| Formula | Symmetry | Functional | Energy of mixing ΔE_mix (reference states: Li2SO4 and Li2SeO4, both in space group P21/c) [meV/atom] |
|---|---|---|---|
| Li8Se3SO16 | P1, triclinic | PBEsol | 1.640 |